First-principles data

Task: estimate the DD-PBE0 on HSE06 geometries result for a Ru-for-Ti substitution (Ru<sub>Ti</sub>) in rutile (TiO<sub>2</sub>) (charge +1, spin 3/2, about D2h symmetry, nucleus: Ti with 6 O at 1.93 to 2.02 Å, 3.59 Å from the atom with the most spin, mean of 4 alike) (remark: hardly checked against measurements for such a metal).
Answer: ⁴⁷Ti isotropic hyperfine coupling constant -0.84 MHz and dipolar hyperfine constant T for ⁴⁷Ti (A∥ = a<sub>iso</sub> + 2T) -0.18 MHz